Calculated properties

- a-HfO2 with 6.7 F/nm², etch step *HfF4 + HCl(g) → *HfF4-Cl + H (on 1 O), where Cl is shared with Hf (HCl splitting its H-Cl bond), initial Hf site coordination: 3 O at 1.96/2.03/2.03 Å + 4 F at 2.16/2.18/2.25/2.43 Å, A_cell = 1.19 nm²: ωB97M-V//r²SCAN+rVV10 (remark: not checked against measurements; a barrierless path may exist; a higher saddle may lie on the way; one patch of a glass that a learned potential made; one site of one small amorphous model; the saddle covers only a later part of the step; the saddle may be that of another motion; the surface is metastable, as it has a lower form) energy barrier from the start of the reaction path 0.50 eV, energy of the transition state relative to the isolated reactants -0.58 eV
- rock-salt MgO, interstitial sulfur diffusion, path: the lowest for long-range travel within one plane, charge +2: r²SCAN (remark: a rival form or path lies close; not checked against measurements) migration energy Em at ΔV/V0 = -1.5% (hydrostatic) 0.303 eV, migration energy Em at ΔV/V0 = +1.5% (hydrostatic) 0.373 eV, activation energy for migration in the most favorable orientation, (001) biaxial strain of -2% 0.272 eV, activation energy for migration in the most favorable orientation, (001) biaxial strain of +2% 0.349 eV, diffusion barrier for the most favourable orientation under uniaxial [110] loading, strain -1% 0.336 eV, diffusion barrier for the most favourable orientation under uniaxial [110] loading, strain +1% 0.304 eV
- a-In-Zn-O (cation ratio In:Zn = 2:1), In atom (bonded to 5 O; to 6 O without the defect; 2.69 Å from the defect) at an O vacancy (charge +2; the missing O was bonded to 4 In; nearest metals In at 2.4 Å, In at 2.5 Å, In at 2.5 Å, In at 2.7 Å and Zn at 3.5 Å): LAK on r²SCAN geometries (remark: such values missed their lab check, which had only other elements; a learned potential made the glass) ¹¹⁵In C_Q 211 MHz
- a-Si3N4 with 4.3 NH2/nm² and 4.3 NH/nm², etch step (*N)3Si(NH2) + HCl(g) → (*N)3SiCl + NH3(g) (HCl replacing NH2), four-coordinate Si site, Si-N = 1.73/1.73/1.79/1.79 Å in the initial state, 1.73 Å bond dissociates, 1.16 nm² periodic cell: RPBE//r²SCAN+rVV10 (remark: r2SCAN+rVV10 missed its lab check on barriers; a higher saddle may lie on the way; a proton is already shared or passed in the adsorbed state; its edge-sharing tetrahedra may be unusually reactive; one patch of a glass that a learned potential made; one site of one small amorphous model; the saddle covers only a later part of the step; the surface is metastable, as it has a lower form) activation barrier relative to the adsorbed reactants 1.12 eV
- initially clean W(110) with 3.5 O atoms added per nm², recoil ejection of W from the surface, surface-normal outward recoil, W with 10 W-W / 1 W-O bonds to the surface, 1.15 Å below the topmost atom, lateral cell 0.85 nm², 0 K: r²SCAN molecular dynamics (remark: this method missed its lab check on differences between elements' cohesive energies; the free atom's calculated spin isn't the real one's; it probably has to squeeze past another atom) threshold recoil energy 11.7 eV, recoil threshold energy normalised by the frozen-atom removal energy 1.11
- O_i point defect near the interface of a-HfO2 on a-In2O3, 0.0 Å deep in amorphous HfO2 measured from interface 1, +2 state with 1 Hf and 2 O neighbours, -2 state with 2 Hf and 1 In neighbours: HISS (remark: one site in one model; not converged with the cell's size; the same calculation in HSE06 missed its lab check) U_eff = E(q+1) + E(q−1) − 2E(q) at q = +1 0.10 eV, U_eff = E(q+1) + E(q−1) − 2E(q) at q = 0 1.49 eV, U_eff = E(q+1) + E(q−1) − 2E(q) at q = -1 -1.11 eV
- C in Fd-3m, Mg on C's site next to interstitial C, in its lowest form at each charge: HSE algebraically smallest eigenvalue of Pij, the elastic dipole tensor, in the -1 charge state with EF at the valence-band edge (positive if the crystal expands) 33.0 eV, middle eigenvalue of the elastic dipole tensor, charge state -1, EF at the valence band maximum (positive for lattice expansion) 46.0 eV, P1 in the -1 charge state for EF = Ev (elastic dipole principal values ordered P1 ≥ P2 ≥ P3, positive for dilatation of the crystal) 90.1 eV
- gaseous AlBrF2: ωB97X-D3(BJ) molecular dipole moment 0.61 D
- zinc-blende GaSb in F-43m, cubic, defect pair of zinc incorporated on the gallium sublattice and the hydrogen interstitial, charge 0, C3v symmetry, local vibrational mode: the highest of 2, mainly a stretch of Sb-H: r²SCAN fraction of the mode's kinetic energy localized on the defect's H atom 0.99, angular deviation from ⟨111⟩ of the motion of the hydrogen atom in the defect 0 °
- a-InGaZnO (In:Ga:Zn = 2:1:3), O atom (bonded to 1 In, 1 Ga and 2 Zn; 3.38 Å from the defect) at interstitial H (charge +1; as a hydroxyl; nearest metals In at 2.4 Å, Zn at 2.4 Å, Zn at 2.5 Å, Zn at 2.6 Å and Zn at 2.7 Å): r²SCAN (remark: such values missed their lab check; a learned potential made the glass) C_Q(¹⁷O) -2.23 MHz, EFG asymmetry parameter η 0.55
- monoclinic Ga2O3, defect pair of nitrogen incorporated on the oxygen sublattice and the gallium self-interstitial, charge +1, spin 1/2, on the O site with 3 Ga at a mean 1.87 Å, about Cs symmetry, nucleus: Ga with 3 O at 1.85 to 1.95 Å, 1 N at 1.96 Å and 1 Ga at 2.52 Å, part of the defect and with the most spin: HSE (remark: this charge is never the stable one; the isotropic part lacks core polarization) A_iso(⁶⁹Ga) 1832 MHz, ⁶⁹Ga anisotropic hyperfine parameter b (A∥ = a + 2b) 63.6 MHz
- alpha-Al2O3 in R-3c, C on O's site next to Y on Al's site, charge -1, spin 1/2, about C1 symmetry, nucleus: Al with 5 O at 1.85 to 2.04 Å and 1 C at 1.91 Å, 1.91 Å from the atom with the most spin: PBEsol on HSE06 geometries (remark: the isotropic part lacks core polarization) ²⁷Al isotropic hyperfine coupling constant -34.3 MHz, axial part b of the aluminum-27 hyperfine interaction (A∥ = A_iso + 2b) 2.34 MHz
- reaction Mo(CH2CHCH2)Cp(CO)2* → Mo(CH2CHCH2)(CO)2* + (Cp)* on Mo(110) precovered with 11.4 O per nm², 1.75 nm² surface supercell: optB88-vdW//rev-vdW-DF2 (remark: the same calculation in rev-vdW-DF2 missed its lab check on clean surfaces' barriers; the layer has a lower arrangement that the search missed; the layer rearranges into a higher form than its reference, and a lower one may exist; a lower path may have been missed; only an estimate, as no saddle converged; DFT didn't follow the whole path) transition-state level on the energy profile, with the gas-phase reactant as zero 1.76 eV
- a-InGaZnO4 with 6.9 surface OH sites per nm², band of the Mo-O stretch of O bonded to Ga and Mo (the higher in wavenumber of 2 such; one mode per cell) at the reacting site after the step O-MoO2Cl* + H2O → O-MoO2(OH)* + HCl (earlier: MoO2Cl2 binds at O-H and loses Cl as HCl), 1.2 nm² supercell: GGA-PBEsol (remark: not checked against measurements; one small patch, and a learned potential made the glass; the product may have lower forms; rough, from few k-points) total in-plane IR intensity per cell (both components added) 130 km/mol
- AlSb in F-43m, Ge on Al's site at the Sb core of the 90° Shockley partial, Burgers vector 1/6⟨112⟩, line along ⟨110⟩, glide plane (111), core structure: glide set, with the double-period reconstruction, one defect per 17.5 Å of line: r²SCAN nearest-neighbour distance of Ge in the bulk, charge state +1 2.68 Å, q_Löwdin(Ge), bulk, defect charge +1 -0.04 e
- cubic BAs in F-43m, Au on B's site: r²SCAN with HSE06 band edges (remark: such peaks were too low in GaN) free-to-bound emission peak (radiative hole capture, initial q = -1) 0.94 eV
- wurtzite GaN in P6_3mc, hexagonal, sodium interstitial, defects of charge +1 at 1 × 10²⁰ cm⁻³, no scattering by free electrons or holes: PBEsol (partly with r²SCAN force constants) + T-matrix and Boltzmann transport (remark: the same calculation in r2SCAN missed its lab check on dopants that give free carriers; the defect's scattering is probably a little low) average defect scattering rate of 1 THz phonons from the force-constant difference alone 0.034 ns⁻¹, average defect scattering rate of 1.5 THz phonons from the force-constant difference alone 0.18 ns⁻¹, average defect scattering rate of 2 THz phonons from the force-constant difference alone 0.60 ns⁻¹, average defect scattering rate of 3 THz phonons from the force-constant difference alone 4.3 ns⁻¹, average defect scattering rate of 4 THz phonons from the force-constant difference alone 55 ns⁻¹, average defect scattering rate of 6 THz phonons from the force-constant difference alone 86 ns⁻¹
- amorphous In-Ga-Zn oxide (In:Ga:Zn = 1:1:4), Zn atom (bonded to 4 O; 3.51 Å from the defect) at interstitial H (charge -1; as a hydroxyl; nearest metals Zn at 2.5 Å, In at 2.6 Å, Zn at 2.9 Å, In at 2.9 Å and Zn at 3.4 Å): HSE06 on r²SCAN geometries (remark: such values missed their lab check; a learned potential made the glass; metals trap two of the electrons, and in HSE06 such forms are almost never as stable as charge +1; includes a lasting rearrangement of the glass) ⁶⁷Zn quadrupole coupling constant (C_Q) 46.3 MHz
- (2×1)-reconstructed Si(100) carrying one Cl on every dimer atom, etch step (*Si)2SnCl2 + Cl(g) → (*Si)SnCl3 + *Si• (Cl• breaking the Sn-Si back bond, from the Sn side; once the site has reacted with 1 Cl2; Sn in place of the reacting Si atom), surface unit cell of 1.18 nm²: rev-vdW-DF2//r²SCAN+rVV10 (remark: r2SCAN+rVV10 missed its lab check on barriers; a structure isn't fully relaxed; includes the strain of a crowded layer; its electronic state is in doubt; semilocal DFT tends to lower or remove radicals' barriers) E_act relative to an intermediate state 0.07 eV, reverse reaction barrier 1.19 eV, overall barrier (largest rise from any state to a later one) 0.07 eV
- TiN/o-Hf0.5Zr0.5O2/TiN stack in short circuit ((001)-oriented Pca2_1 film, Ti-terminated (111) electrodes), 8 cation planes thick, ordered alloy, rock-salt TiN strained to fit the film, abrupt single-domain model, polarization counted from cubic fluorite, with Pt in place of the metal of the electrode's first plane at its top interface: r²SCAN+rVV10 (remark: not checked against measurements; an electrode reconstructed; such voltages were far off in lab checks, mostly with the wrong sign) V_built-in (top-electrode minus bottom-electrode electron barrier, zero electric displacement) 1.97 V
- gas-phase dissociative ionization e⁻ + Pt(CO)2(thf) → Pt(CO)(thf) + CO⁺ + 2 e⁻, thf: tetrahydrofuran: B2GP-PLYP-D3(BJ)//ωB97X-D3(BJ) (remark: not checked against measurements) 0 K thermochemical threshold energy 14.85 eV
- amorphous Y2O3, one He atom, at one cell's lowest site, centred 2.35 Å from the nearest atom of the undisturbed glass, closest contact He to Y 2.45 Å: r²SCAN+rVV10 (remark: not checked against measurements; a learned potential made the glass) incorporation energy E_inc (free-gas reference, negative means bound) 0.27 eV, ΔZPE of dissolution 0.05 eV
- amorphous In-Ga-Zn oxide (In:Ga:Zn = 1:1:2), O atom (bonded to 1 In, 1 Ga and 1 Zn; 3.52 Å from the defect) at an O vacancy (charge +2; the missing O was bonded to 4 Zn; nearest metals Zn at 2.2 Å, Zn at 2.5 Å, Zn at 2.6 Å, Ga at 3.3 Å and Ga at 3.6 Å): r²SCAN (remark: such values missed their lab check; a learned potential made the glass) C_Q(¹⁷O) 4.14 MHz, EFG asymmetry parameter η 0.75
- polar orthorhombic (Pca21) HfO2 with S on 1.56% of the anion sites, stress-free, Hf32O63S cell, single domain, axis 1 the long one and 3 along the polarization as counted from fluorite: LDA (remark: not checked against measurements) stiffness coefficient C44 93 GPa, stiffness coefficient C55 101 GPa, stiffness coefficient C66 140 GPa